DFT results

Crystal & Symmetry & System & Theory & Remark & Result \\
\hline
the aqueous equilibrium [Si(C2O4)(OH)3]⁻ + C2H2O4 ⇌ [Si(C2O4)2(OH)(H2O)]⁻ + H2O & - & ligand, in any protonation state: oxalate & PBE0-D3(BJ)/SMD//B3LYP-D4 with no outer waters & not checked against measurements, and ωB97M-V/SMD's mean absolute error on binding constants is 8.1 log units & log_10 K (25 °C) 3.2 \\
bare α-Al2O3(0001) & - & surface Al atom (bonded to 3 O, and to Cl of the adsorbate; 0.5 Å above the adsorbate-free surface's top heavy atom) beside the adsorbed product of the step SiMe3Cl → SiMe3* + Cl*, coverage 0.73 per nm² & r2SCAN+rVV10 & the product may have lower forms & shortest Al–O bond length 1.75 angstrom; largest bond length d(Al–O) 1.77 angstrom; interatomic distance of the Al-Cl bond (substrate to adsorbate) 2.15 angstrom \\
CuAu-ordered Ga₀.₅Al₀.₅As & P-4m2 & silver substituting for aluminum (AgAl), ordered alloy & DD-RSH-CAM & may be too deep; less sure for a partly filled d or f shell & (0/-1) defect level above the top of the valence band 0.56 eV; (0/-1) defect level below the bottom of the conduction band 1.47 eV; (-1/-2) defect level above the top of the valence band 0.89 eV; (-1/-2) defect level below the bottom of the conduction band 1.14 eV \\
NiAl & Pm-3m & vacancy-assisted titanium migration, replacing aluminum, with an aluminum-site vacancy as its partner & DFT (r2SCAN) & - & net atomic charge of Ti from Bader analysis, lowest-energy state 1.42 e; magnetic moment of Ti in the lowest-energy state 0.0 μB; ground-state relaxation volume -3.2 Å3; shortest Ti-Ni distance in the lowest-energy state 2.45 angstrom; shortest Ti-Al distance in the lowest-energy state 2.89 angstrom \\
aqueous reaction SiF₃-NH₂ + HF + H₃O⁺ (Si–N cleavage, silicon nitride cluster model) & - & microsolvated by 3 additional H2O, c(preassociated etchant) = 1 mol/L, associative path & DLPNO-CCSD(T)/CBS//B3LYP-D4 plus ωB97M-V/SMD solvation & this method missed its lab check & reactant-complex free energy at 25 °C, referenced to the free reactants 32.3 kJ/mol; free energy of activation from the separated reactants to the first transition state at 25 °C (Si–F bond formation with 2 hydrogen transfers) 40.7 kJ/mol; G(first intermediate, adduct) − G(separated reactants) at 25 °C -58.9 kJ/mol; ΔG‡(TS2) with respect to the separated reactants for Si–O bond formation at 25 °C -54.8 kJ/mol; relative free energy at 25 °C of the adduct formed as the second intermediate, with the sum of the isolated reactants set to zero -68.2 kJ/mol; TS3 free energy relative to infinitely separated reactants (Si–N scission with 2 H transfers, T = 25 °C) 4.4 kJ/mol \\
gaseous CH2 & - & name: methylene & B2GP-PLYP-D3(BJ)//ωB97X-D3(BJ) & not checked against measurements & vertical ionization energy 10.29 eV; electron affinity (vertical) 0.08 eV; anion VDE 0.90 eV \\
cleavage of the SiFBr–O bond in gas-phase SiOFBr & - & - & B2GP-PLYP-D3(BJ)//ωB97X-D3(BJ) & not checked against measurements & D_0 5.41 eV \\
a-SiO₂ at a surface coverage of 4.1 OH/nm² & - & reaction O-H* + SiH(NMe2)3 → O-Si(NMe2)3* + H2 (first ligand exchange), 1.45 nm² supercell & transition-state theory on r2SCAN+rVV10 & this method missed its lab check on barriers; one patch of a glass that a learned potential made & base-10 log of the elementary-step rate constant, in s⁻¹, from the adsorbed initial state at 100 °C -9.1; base-10 log of the elementary-step rate constant, in s⁻¹, from the adsorbed initial state at 200 °C -4.3; base-10 log of the elementary-step rate constant, in s⁻¹, from the adsorbed initial state at 300 °C -1.2; base-10 log of the elementary-step rate constant, in s⁻¹, from the adsorbed initial state at 400 °C 1.0 \\
wurtzite AlN with 8.33% Lu on the cation sublattice & - & (0001) thin film under 0% biaxial strain, one quasirandom Al₄₄Lu₄N₄₈ supercell & r2SCAN+rVV10 & - & CN_eff(Al) 4.0; mean interatomic distance from Al to its bonded neighbors 1.897 angstrom; CN_eff(Lu) 4.0; mean interatomic distance from Lu to its bonded neighbors 2.136 angstrom; CN_eff(N) 3.9; mean interatomic distance from N to its bonded neighbors 1.905 angstrom \\
monoclinic As₂Te₃ & - & chlorine substituting for tellurium (ClTe), Wyckoff letter i, multiplicity 4, bonded to 3 As, mean bond length 2.80 Å & r2SCAN+rVV10 & this charge state isn't settled & r_min(Cl–As), charge state q = +1 2.61 angstrom; off-center displacement of Cl (charge state +1) 0.24 angstrom \\
wurtzite AlN with Dy on 8.33% of the cation sites & - & stress-free, one quasi-random Al44Dy4N48 cell, uniform polarization reversal through the layered hexagonal structure & r2SCAN+rVV10 & not checked against measurements & energy barrier for polarization reversal 223.3 meV per formula unit; energy difference between the reversed and initial states at fixed dopant positions 0.6 meV per formula unit; ferroelectric polarization P_s along c, half of the total reversal 2P_s 127.4 μC cm⁻² \\
HF-induced Si–Si bond scission in the silicon model cluster Si(OH)F₂–SiH₃ in the aqueous phase & - & 3 added explicit waters, c(etchant) = 1 mol/L, associative path instead of the lowest path located & DLPNO-CCSD(T)/CBS//B3LYP-D4 plus ωB97M-V/SMD solvation & this method missed its lab check & ΔG‡ at 25 °C (maximum rise in G from the reactants or any prior minimum) 108.2 kJ/mol \\